{"compound": "hydroxylated (001) surface of anatase TiO2 with 4.7 terminal OH groups per nm²", "system": "Si atom (bonded to C and 3 Cl, and to O of the surface) of intact adsorbed Si(nPr)Cl3, coverage 0.78 per nm²", "method": "r2SCAN+rVV10", "remark": "the real surface's full reconstruction is left out", "bond length Si-C [Å]": 1.87, "shortest bond length Si-Cl [Å]": 2.05, "longest bond length Si-Cl [Å]": 2.36, "bond length Si-O (to the surface) [Å]": 1.66, "height above the adsorbate-free surface's top heavy atom [Å]": 1.0}